SiH2(NHtBu)2 adsorbed on amorphous Al2O3 with 7.2 F per nm², coverage 0.45 per nm², intact; rev-vdW-DF2//r2SCAN+rVV10 (remark: not checked against measurements; one small patch, and a learned potential made the glass; the surface is metastable, as it has a lower form; a bond of the surface opens); binding energy to the surface (negative if bound) -1.86 eV